First-principles data

crystalline Zr3AlC4 on top of a-HfO2 was studied in DFT (r2SCAN) (remark: a learned potential made the glass), where its work function of the parted electrode equals 4.145 eV and its unrelaxed work of separation equals 2.811 J/m².